DFT results

SrZrCu2Zn2 in P-3m1, No. 164 | GGA-PBEsol | volume 19.3 Å³/atom
Ag2CdSiS4 in I-42m, No. 121 | DFT-LDA | volume 21.1 Å³/atom
Zn4SSe2Te in I-42m, No. 121, uniaxial strain ∥ [001]: -1% | GGA-PBEsol | volume 22.7 Å³/atom
Ag2Zn2AlInSe6 in P1, No. 1 | r²SCAN+D3(BJ)-ATM | mean electron mass 0.12 m_e
yavapaiite-type BaHfP2O8, uniaxial strain ∥ [001]: +0.75% | DFT-LDA | computed band gap 4.78 eV
MnFe2Co3 in P4/mmm, No. 123 | LDA (VWN) | density of states within about 0.2 eV of the Fermi level 0.692 states/eV per atom | spin polarisation near the Fermi level 6.18 % | largest spin moment on one atom 2.841 μB
CaAg2Se2 in P-3m1 | DFT-LDA | lowest optical phonon at the zone centre (negative if imaginary) 68.12 cm⁻¹
ZnGePAs in R3m, at 1 GPa | r²SCAN | density of states within about 0.2 eV of the Fermi level 0.042 states/eV per atom
LaMg2Cu2 in I4/mmm, No. 139 | MS2 (remark: doubtful: it includes the strain energy of another functional's geometry) | energy of formation -0.11 eV/atom
Mn2HfGeN4 in Cm, No. 8 | SevenNet-0 (machine-learned potential) (remark: not the ground state) | volume 15.1 Å³/atom
Ca2NiAuIn4 in Amm2, No. 38 | PBEsol+DMFT | largest lasting moment of a d shell in the paramagnet 0.048 μB | largest instantaneous moment of a d shell 0.946 μB | mass enhancement of the quasiparticles 1.067
Ga2Sc3N5 in C2/m, No. 12 | PET-MAD-S 1.6 (machine-learned potential) | energy of formation -1.38 eV/atom